Simulation summary

ωB97M-V/SMD//B3LYP-D4 with 12 explicit outer waters predicts that the deprotonation of [HfF(OH)(H2O)5]²⁺ in water to give [HfF(OH)2(H2O)4]⁺ and H⁺ (remark: this method missed its lab check; the method's mean absolute error on like measurements is 1.6 log units) has an acid dissociation exponent at 25 °C of 3.5 and a standard Gibbs free energy change for the reaction at 25 °C of 20.0 kJ mol⁻¹.
rev-vdW-DF2 gives the elementary step RhCl3* → RhCl2* + Cl* on the Si-terminated (011) surface of MnP-type RhSi (axes b < a < c) (remark: this method missed its lab check; the barrier may be too low, as DFT didn't follow the whole path; it probably has a faster way to split) a reaction barrier measured from the adsorbed reactant of 0.38 eV and a transition-state energy relative to the gas-phase reactant of -4.41 eV.